Computed values

Q: What does PBEsol ΔSCF on r²SCAN+rVV10 geometries give for a surface Ge atom (bonded to 3 Ge, and to Al of the adsorbate; 0.2 Å below the adsorbate-free surface's top heavy atom) beside the adsorbed product of the step AlMe2(OiPr) → AlMe(OiPr)* + Me* on clean Ge(100)-p(2×2) with buckled dimers (θ = 0.78 nm⁻²) (remark: its lab check passed, but had no case like this; a 3p hole stands in for the 3d one; the product may have lower forms)?
A: The BE(Ge 3d5/2) relative to E_vac of the surface prior to adsorption (single-line experimental calibration) is 33.70 eV and the Ge 3d5/2 binding energy shift relative to the substrate peak is -0.12 eV.